DFT results

Mg₃Y₃PdAuCu (No. 143), neutral Y vacancy (V_Y), 27-atom cell, from the pure elements | r2SCAN | formation energy E_f: 2.74 eV
(110)-oriented Ir₃Ni surface (No. 47), 4.4 Å film | PBEsol+DMFT | largest persistent d-electron local moment in the paramagnet: 0.211 Bohr magnetons | max. d-shell μ_inst: 1.065 Bohr magnetons | quasiparticle mass renormalization: 1.222
ZrIrSi (Pnma), (100) surface, 6.5 Å film | HSE06 | work function: 4.68 eV
LaIr₂Al₂, (100) slab, about 8 Å thick (on the ordered crystal's own axes), with In for the outermost Al | PBEsol | density of states N(E) averaged over approximately EF ± 0.2 eV: 0.479 states/eV per atom
B₅PAs₂Sb₂ (No. 44) | MS-PBEl (remark: doubtful: it includes the strain energy of another functional's geometry) | E_form: 0.10 eV/atom
Ca2Rh3P (R-3m), neutral P vacancy, 24-atom cell | r2SCAN+SOC | density of states N(E) averaged over approximately EF ± 0.4 eV: 0.483 states/eV per atom
uranium oxytelluride (No. 129) | r2SCAN (remark: doubtful: the cells may be in different spin or electronic states, so their differences needn't come from the stated change) | density of states N(E) averaged over approximately EF ± 0.4 eV: 1.047 states/eV per atom | spin polarisation near the Fermi level: 92.75 %
(110)-oriented MnFe₂Ni surface (No. 99), 5.2 Å film | r2SCAN (remark: doubtful: it includes the strain energy of another functional's geometry) | specific surface energy: 1.33 J/m²
(001)-oriented magnesium orthogermanate surface (No. 70), 10.8 Å film | HSE06 | specific surface energy: 1.10 J/m²
InAl₃As₂Sb₂ (No. 160), neutral Sb antisite on the In site (Sb_In), 32-atom cell | r2SCAN+rVV10 | total magnetic moment per cell: 0.074 Bohr magnetons | largest atomic spin magnetic moment: 0.020 Bohr magnetons
La₂Ni₂Ga (No. 15) | r2SCAN | E_form: -0.46 eV/atom
AgAl (P4/nmm), (100) surface, 4.3 Å film | HSE06 (remark: doubtful) | density of states N(E) averaged over approximately EF ± 0.2 eV: 0.338 states/eV per atom
Ti₃SnO₈ (No. 71) | r2SCAN | calculated band-gap energy: 2.20 eV
Na2PtI6 (R-3) | PET-OMat-S+D3(BJ) (machine-learned potential) | E_form: -0.94 eV/atom
Y₃ScO₆ (No. 36), neutral Y antisite on the Sc site (Y_Sc), 40-atom cell, from the pure elements | MACE-MPA-0 (machine-learned potential) | formation energy E_f: 0.45 eV
TiIrP (No. 62), neutral P antisite on the Ti site (P_Ti), 24-atom cell, from the pure elements | r2SCAN | formation energy E_f: 3.96 eV